DFT results

Within r2SCAN+rVV10, polar orthorhombic (Pca21) Hf0.75Zr0.25O2 with Ti on 3.12% of the cation sites (stress-free, one quasi-random Hf23Zr8TiO64 cell, uniform polarization reversal through the tetragonal structure) (remark: this method missed its lab check; real films switch at far lower fields) is found to have an intrinsic coercive field from the maximum slope of the switching path, forward of 15.8 MV/cm and an intrinsic coercive field from the maximum slope of the switching path, backward of 15.8 MV/cm.
(Li, In)-codoped w-ZnO with Li on 25% and In on 25% of cation sites (stress-free, one quasi-random Zn24Li12In12O48 cell, uniform polarization reversal through the layered hexagonal structure) was studied in GGA-PBEsol (remark: the same calculation in r2SCAN+rVV10 missed its lab check; real films switch at far lower fields), where its intrinsic coercive field from the maximum slope of the switching path, forward equals 6.5 MV/cm and its intrinsic coercive field from the maximum slope of the switching path, backward equals 7.0 MV/cm.
Within r²SCAN, (Ga, Lu)-codoped w-AlN with Ga on 4.17% and Lu on 4.17% of cation sites (stress-free, one quasi-random Al44Ga2Lu2N48 cell, uniform polarization reversal through the layered hexagonal structure) (remark: the same calculation in r2SCAN+rVV10 missed its lab check; real films switch at far lower fields) is found to have an intrinsic coercive field from the maximum slope of the switching path, forward of 31.7 MV/cm and an intrinsic coercive field from the maximum slope of the switching path, backward of 32.0 MV/cm.
Within r2SCAN+rVV10, (Ca, Hf)-codoped w-GaN with Ca on 16.7% and Hf on 16.7% of cation sites ((0001) film at -2% biaxial strain, one quasi-random Ga32Ca8Hf8N48 cell, uniform polarization reversal through the layered hexagonal structure) (remark: this method missed its lab check; real films switch at far lower fields) is found to have an intrinsic coercive field from the maximum slope of the switching path, forward of 32.3 MV/cm and an intrinsic coercive field from the maximum slope of the switching path, backward of 38.0 MV/cm.